Calculated properties

C dangling bond (backed by three Si, a C adatom over a second-layer C) near the interface of nitrided SiO2 on the polar faces of 4H-SiC, 0.4 Å into the amorphous SiO2 from interface 1, the Si face, (0001), of 4H-SiC against nitrided SiO2 | TASK (remark: one site in one model; shallow levels aren't counted) | equilibrium defect charge at EF − EV = 0, referenced to the 4H-SiC valence band: 1 e | stable charge state at the CBM of 4H-SiC: -1 e
O vacancy near the Al₂O₃/4H-SiC(0001) interface, interface 2, 4H-SiC (0001̄) (C face)/amorphous Al₂O₃, d = 2.2 Å into the Al₂O₃, site bonded to 3 Al atoms | HSE06 (remark: one site in one model; shallow levels aren't counted; includes a wider rearrangement of the stack; a lower structure may be missing) | equilibrium defect charge at EF − EV = 0, referenced to the 4H-SiC valence band: 2 e | stable charge state at the CBM of 4H-SiC: 0.00 e